Computed values

r²SCAN run on B-Nb2O5 (C2/c) finished: calculated density = 5.22 g/cm³, E_hull (compound itself excluded from the hull) = -75 meV atom⁻¹, atomization energy per atom = 6.76 eV atom⁻¹ [experiment: density 5.29 g/cm³ (B, X-ray); Nb2O5 (phase not stated): cohesive energy 6.85 eV per atom (atomization enthalpy at 298 K, from measured heats, thermochemical cycle)]
r²SCAN run on Ca4MgAu (F-43m) finished: calculated density = 3.24 g/cm³, E_hull (compound itself excluded from the hull) = -1 meV atom⁻¹, atomization energy per atom = 2.61 eV atom⁻¹, N(E_F) = 0.92 per eV per atom
r²SCAN run on PrThCo4 (#47) finished: calculated density = 8.88 g/cm³, E_hull (compound itself excluded from the hull) = 34 meV atom⁻¹, N(E_F) = 0.66 per eV per atom
r²SCAN run on Pd3Ag5 (#166) finished: calculated density = 10.97 g/cm³, E_hull (compound itself excluded from the hull) = 5 meV atom⁻¹, atomization energy per atom = 3.40 eV atom⁻¹, N(E_F) = 0.33 per eV per atom
r²SCAN run on B27 hafnium monoboride finished: calculated density = 12.17 g/cm³, E_hull (compound itself excluded from the hull) = 14 meV atom⁻¹, atomization energy per atom = 7.07 eV atom⁻¹, N(E_F) = 0.37 per eV per atom [experiment: density 12.19 g/cm³ (orthorhombic, theoretical density)]
r2SCAN+rVV10 run on AgIn24As7Se24 (#1) finished: calculated density = 5.41 g/cm³, E_hull (compound itself excluded from the hull) = 54 meV atom⁻¹, atomization energy per atom = 3.26 eV atom⁻¹
r²SCAN run on Nb36N35S (P-3m1), no spin finished: calculated density = 8.26 g/cm³, atomization energy per atom = 6.85 eV atom⁻¹, N(E_F) = 0.166 per eV per atom
PBEsol run on InSb2Se (#123) finished: calculated density = 6.81 g/cm³, E_hull (compound itself excluded from the hull) = 76 meV atom⁻¹, N(E_F) = 0.49 per eV per atom